Computed values

compound; symmetry; case; method; γ_surf [J/m2]
half-Heusler CuMgSb (100); -; -; r²SCAN; 0.89
BiY4Te3 (001); No. 139; -; r2SCAN+rVV10; 0.56
Mg2BaO3 (105); No. 71; -; r²SCAN; 1.12
NiTh2C2 (110); No. 139; treated as non-magnetic; r²SCAN; 1.17